compound & space group & functional & total magnetic moment per atom [μ_B/atom] \\
\hline
Li₂PdSe₂ & Immm & r²SCAN & 0.00 \\
SrCa2MoO6 & R3 & r²SCAN & 0.00 \\
OsIrB₂ & Imm2 & r²SCAN & 0.00 \\
TlLuTeSe & P2₁/m & r²SCAN+rVV10 & 0.00 \\
Rb₂HfO₃ & Cmcm & r²SCAN & 0.00 \\
cubic perovskite cesium tin iodide & - & r²SCAN & 0.00 \\
YMnNi & P2₁/m & r²SCAN & 0.00 \\
La₂Fe₂I & P6₃/mmc & GGA-PBE & 0.41 \\
Zr6CoSn2 & P-62m & r²SCAN & 0.00 \\
BaGd₂Te₄ & Pnma & r²SCAN+rVV10 & 0.00 \\
BiInSe₃ & R3m & optB86b-vdW & 0.00 \\
MnF₄ (manganese tetrafluoride) & I4/mmm & GGA-PBE & 0.60 \\